Ba2AuSb (Fm-3m), +4.5% biaxial strain in the (001) plane | r2SCAN | density 6.512 g/cm³ | mean distance to the nearest neighbour 3.666 Å | shortest distance from Ba to its first shell of neighbours 3.666 Å | longest distance from Ba to its first shell of neighbours 3.666 Å | strain normal to the (001) plane -1.844 %